According to PBEsol, MnPt3O6 in Cmmm (remark: not the ground state) has a magnetization M of 0.5 Bohr magnetons per atom. At the r²SCAN level, Cr2Ti3Hf2N7 in R3m shows a magnetization M of 0.3 Bohr magnetons per atom. At the r²SCAN level, FeVP2O8F2 in P-1 shows a magnetization M of 0.4 Bohr magnetons per atom. At the TM level, Cu2Cr3TaS8 in R-3m (spins up-up-down) shows a magnetization M of 0.2 Bohr magnetons per atom.